Computed values

Compound, Symmetry, Case, Functional, Remark, Result
Co3Pt, I4/mmm, "(100) surface, 3.6 Å film", HSEsol, "doubtful: the cells may be in different spin or electronic states, so their differences needn't come from the stated change", electronic density of states near the Fermi level (within about 0.2 eV) 0.270 states/eV per atom; spin polarisation near the Fermi level -32.80 %; largest single-site spin moment (m_max) 2.285 μB
Sr-Ni compound Sr2Ni3, "P-3m1, no. 164", -, SG4, -, electronic density of states near the Fermi level (within about 0.2 eV) 0.899 states/eV per atom
Au-Sn-Bi compound Au6Sn2Bi, "C2/c, no. 15", "(001) face, t_film = 14.0 Å", PBEsol, -, electronic density of states near the Fermi level (within about 0.2 eV) 0.346 states/eV per atom
Mg-Y-Au compound MgYAu2, "P4/mmm, no. 123", -, WC, doubtful, electronic density of states near the Fermi level (within about 0.2 eV) 0.523 states/eV per atom; average Fermi velocity 6.251 10⁵ m/s
tungsten cobalt nickel silicide (WCoNi2Si5), "P3m1, no. 156", "(11-20) face, t_film = 5.6 Å", r²SCAN, -, electronic density of states near the Fermi level (within about 0.2 eV) 0.534 states/eV per atom
Ti3Ga, -, "(111) film, about 9 Å thick, with Al for the outermost Ga", r²SCAN, -, electronic density of states near the Fermi level (within about 0.2 eV) 0.866 states/eV per atom; spin polarisation near the Fermi level 11.56 %; largest single-site spin moment (m_max) 0.879 μB
Mo-Ir-Al compound MoIr5Al4, "P4/mmm, no. 123", "(101) face, t_film = 11.4 Å", BEEF-vdW, -, electronic density of states near the Fermi level (within about 0.2 eV) 0.399 states/eV per atom
Ag-Cu-Au-Sn compound AgCuAu2Sn2, "Cmme, no. 67", "(110) face, t_film = 8.0 Å", HSE06, -, electronic density of states near the Fermi level (within about 0.2 eV) 0.325 states/eV per atom
titanium aluminum nitride (TiAlN), "I-4m2, no. 119", "(100) face, t_film = 6.2 Å", HSEsol, -, electronic density of states near the Fermi level (within about 0.2 eV) 0.303 states/eV per atom
Zr2RhNi6, C2/m, -, BEEF-vdW, -, electronic density of states near the Fermi level (within about 0.2 eV) 0.975 states/eV per atom
Mg3Y3Pt2Al, P-62m, "(10-10) surface, 12.9 Å film", r2SCAN+SOC, doubtful, electronic density of states near the Fermi level (within about 0.2 eV) 0.691 states/eV per atom
V-Au compound V8Au, "I4/mmm, no. 139", "(100) face, t_film = 4.4 Å", HISS, -, electronic density of states near the Fermi level (within about 0.2 eV) 0.392 states/eV per atom